crystal  symmetry  system  method  remark  surface energy [J/m²]  expt.
B1 LiCl(110) surface  -  14.3 Å film  DFT (r2SCAN)  -  0.39  -
ε-In2S3(0001) surface  -  5.9 Å film  PBE+D3(BJ)  doubtful: it includes the strain energy of another functional's geometry  0.48  -
SnSb (tin antimonide)  I-4m2  (100) face, 5.9 Å film  DFT-PBEsol  -  0.32  -
w-BN  P63mc  (11-20) surface, 10.2 Å film  DFT-PBEsol  -  2.56  -
Fe2Ni3 intermetallic  R-3m  (10-11) face, 4.3 Å film  EAM (force field)  -  1.86  -
NbW intermetallic  Cmmm  (010) face, 4.6 Å film  BLYP  doubtful: it includes the strain energy of another functional's geometry  2.15  -
CaCl2-type CaBr2  Pnnm  (001) surface, 6.5 Å film  optB86b-vdW  doubtful: it includes the strain energy of another functional's geometry  0.50  -
2H-AlP(11-20) surface  -  7.7 Å film  DFT-PBEsol  -  0.89  -
LaCuOSe(100) surface  P4/nmm  4.0 Å film  LAK  doubtful: it includes the strain energy of another functional's geometry  0.70  -
CsICl2(11-20) surface  R-3m  12.0 Å film  DFT (LDA)  -  0.14  -
low cristobalite (SiO2)  -  (001) face, 5.3 Å film  DFT (LDA)  doubtful: it includes the strain energy of another functional's geometry  2.21  SiO2 (amorphous): mean surface energy = 0.27 J/m² (surface enthalpy)
half-Heusler ScNiSb(110) surface  -  14.9 Å film  PBEsol+U  doubtful: it includes the strain energy of another functional's geometry  1.56  -
AlNbN2 (aluminum niobium nitride)  R-3m  (11-20) face, 5.8 Å film  DFT-PBEsol  -  3.01  -
VMoN2  P63/mmc  (10-10) surface, 7.3 Å film  DFT (r2SCAN)  doubtful: it includes the strain energy of another functional's geometry  2.78  -
rock-salt ScN(001) surface  Fm-3m  6.8 Å film  DFT-PBEsol  doubtful: it includes the strain energy of another functional's geometry  1.39  -
body-centered cubic Tl(111) surface  -  9.2 Å film  RPBE  doubtful: it includes the strain energy of another functional's geometry  0.14  Tl (phase not stated): mean surface energy = 0.562 J/m² (545 K, in vacuum or argon)